Simulation summary

zirconium carbide (Zr3C2) [C2/m]
functional: DFT-PBEsol
calculated bandgap: 0.0 eV

ordered Mg0.25Cd0.5Zn0.25Se [R3m]
functional: M06-2X
calculated lowest direct bandgap: 4.382 eV

Al4NP2As [R3m]
functional: hybrid DFT (HSE06)
E_f: -0.6 eV per atom

beta-cobalt pyroarsenate [C2/m]
functional: DFT (r2SCAN)
maximum atom-resolved spin moment: 2.667 μ_B

Hg3In3As2PSe3 [Cm], +4.5% biaxial strain in the (010) plane
functional: hybrid DFT (HSE06)
V/N: 30 A^3/atom

lithium titanium iodide (Li2TiI6) [R-3]
functional: HSE06+D3
calculated lowest direct bandgap: 1.836 eV

BaSi6N8O [Imm2], -1.2% biaxial strain in the (001) plane
functional: CHGNet 0.3.0 (machine-learned potential)
energy difference ΔE with respect to the unstrained lattice: 3.445 meV/atom
⟨σ_∥⟩ (tension positive): -3.848 GPa

cesium potassium cadmium oxide (CsKCdO2) [C2/m]
functional: N12
average electron effective mass: 0.40 m_0